crystal, symmetry, theory, atomic volume [Å³/atom]
YBr3, R-3, LDA, 31.7